Computed values

the decomposition of surface-bound O$_{2}$ to 2 surface-bound oxygen atoms on Rh(111) already carrying 6.0 Cl per nm² (lateral cell area: 1.01 nm²) was studied in r2SCAN+rVV10//rev-vdW-DF2 (remark: the same calculation in rev-vdW-DF2 missed its lab check on clean surfaces' barriers; the slab's lower magnetic state isn't used), where its activation barrier from the adsorbed reactant equals 0.35 eV, its reverse activation barrier from the separately adsorbed products equals 2.56 eV and its energy of the transition state less that on the clean surface, both relative to the gas equals 0.74 eV. Within r2SCAN+rVV10//rev-vdW-DF2, the elementary step cyclo[C(CH$_{2}$CH$_{3}$)CH$_{2}$CH$_{2}$CH$_{2}$CH]* → cyclo[C(CH$_{2}$CH$_{3}$)CH$_{2}$CH$_{2}$CHCH]* + H* on the Mo(110) surface (remark: the same calculation in rev-vdW-DF2 missed its lab check) is found to have an activation barrier from the adsorbed reactant of 0.35 eV and an energy of the transition state relative to the gas-phase reactant of -1.62 eV. Within optB88-vdW//rev-vdW-DF2, the reaction SiH3Cl* → SiH2Cl* + H* on Si-terminated CoSi2(111) precovered with 5.4 SiCl per nm² (lateral cell area: 1.12 nm²) (remark: the same calculation in rev-vdW-DF2 missed its lab check on clean surfaces' barriers; DFT didn't follow the whole path) is found to have an activation barrier from the adsorbed reactant of 0.79 eV and a reverse activation barrier from the separately adsorbed products of 1.18 eV. the elementary step SiH* → H* + Si* on C54-TiSi$_{2}$(111) with Si termination was studied in optB88-vdW//rev-vdW-DF2 (remark: the same calculation in rev-vdW-DF2 missed its lab check), where its activation barrier from the adsorbed reactant equals 0.38 eV. the reaction HCl* → Cl* + H* on Si-terminated tetragonal MoSi2(112) precovered with 4.8 Cl per nm² (lateral cell area: 1.24 nm²) was studied in r2SCAN+rVV10//rev-vdW-DF2 (remark: the same calculation in rev-vdW-DF2 missed its lab check on clean surfaces' barriers; the surface itself rearranges; the layer rearranges into a higher form than its reference, and a lower one may exist), where its activation barrier from the adsorbed reactant equals 0.47 eV, its reverse activation barrier from the separately adsorbed products equals 1.55 eV, its energy of the transition state relative to the gas-phase reactant equals 0.23 eV and its energy of the transition state less that on the clean surface, both relative to the gas equals 0.28 eV. Within rev-vdW-DF2, the elementary step CH$_{3}$CH(CH$_{3}$)CH(CH$_{3}$)CH$_{3}$* + * → CH$_{3}$CH(CH$_{3}$)C(CH$_{3}$)CH$_{3}$* + H* on Ru(0001) (remark: this method missed its lab check) is found to have an activation barrier from the adsorbed reactant of 0.85 eV and an energy of the transition state relative to the gas-phase reactant of 0.15 eV. Within optB88-vdW//rev-vdW-DF2, the reaction CH2CHC* → CHCHC* + H* on Si-terminated ZrSi2(021) (axes c < a < b) (remark: the same calculation in rev-vdW-DF2 missed its lab check) is found to have an activation barrier from the adsorbed reactant of 1.01 eV. the reaction Hdmap* → dmap* + H* on Ni/Si-terminated NiSi(010) (axes b < a < c) (Hdmap: 1-dimethylamino-2-propanol, dmap: 1-dimethylamino-2-propoxide) was studied in rev-vdW-DF2 (remark: this method missed its lab check), where its activation barrier from the adsorbed reactant equals 0.07 eV and its energy of the transition state relative to the gas-phase reactant equals -1.28 eV. the elementary step Nb(CH$_{3}$)$_{3}$* + * → Nb(CH$_{3}$)$_{2}$* + CH$_{3}$* on Si-terminated NbSi$_{2}$(10$\bar{1}$2) was studied in optB88-vdW//rev-vdW-DF2 (remark: the same calculation in rev-vdW-DF2 missed its lab check; the surface itself rearranges; an earlier saddle may be higher; only an estimate, as no saddle converged), where its activation barrier from the adsorbed reactant equals 0.26 eV. PF$_{3}$* ⟶ PF$_{2}$* + F* at the Si-terminated (011) facet of RhSi (MnP structure type, lattice constants b < a < c) was studied in r2SCAN+rVV10//rev-vdW-DF2 (remark: the same calculation in rev-vdW-DF2 missed its lab check), where its activation barrier from the adsorbed reactant equals 0.55 eV and its energy of the transition state relative to the gas-phase reactant equals -0.90 eV. Within RPBE//rev-vdW-DF2, dissociation of adsorbed cyclo[C(CCH)CHCHCHCH] into cyclo[C(CCH)CCHCHCH]* and H* on Al/Co-terminated CoAl(110) is found to have an activation barrier from the adsorbed reactant of 0.57 eV. Within r2SCAN+rVV10//rev-vdW-DF2, the reaction Al(Me-amd)(CH3)2* → Al(Me-amd)(CH3)* + CH3* on Cu(111) (Me-amd: N,N'-dimethylacetamidinate) (remark: the same calculation in rev-vdW-DF2 missed its lab check) is found to have an activation barrier from the adsorbed reactant of 0.39 eV and an energy of the transition state relative to the gas-phase reactant of -1.00 eV. Within RPBE//rev-vdW-DF2, AlH(CH$_{3}$)Br_ad → Al(CH$_{3}$)Br_ad + H_ad on Al-terminated γ-TiAl (110) is found to have an activation barrier from the adsorbed reactant of 0.12 eV and an energy of the transition state relative to the gas-phase reactant of -1.09 eV. Within RPBE//rev-vdW-DF2, the reaction SiH3SiH2* → SiH3* + SiH2* on Co/Si-terminated CoSi(100) precovered with 12.8 Si per nm² (1.17 nm² cell) is found to have an activation barrier from the adsorbed reactant of 1.11 eV, a reverse activation barrier from the separately adsorbed products of 1.34 eV and an energy of the transition state less that on the clean surface, both relative to the gas of 2.16 eV. the elementary step Al(C$_{2}$H$_{5}$)$_{3}$* → Al(C$_{2}$H$_{5}$)$_{2}$* + C$_{2}$H$_{5}$* over the Al/Sc termination of Al$_{3}$Sc(111) after deposition of 16.4 Al atoms per nm² (lateral cell area: 1.16 nm²) was studied in RPBE//rev-vdW-DF2 (remark: the surface itself rearranges; an adsorbed state may be short-lived), where its activation barrier from the adsorbed reactant equals 0.27 eV. Within rev-vdW-DF2, SiH$_{2}$Cl$_{2}$_ad → SiHCl$_{2}$_ad + H_ad on PtSi (011) (Si-terminated, axes b < a < c) (remark: this method missed its lab check) is found to have an activation barrier from the adsorbed reactant of 0.33 eV and an energy of the transition state relative to the gas-phase reactant of -0.03 eV.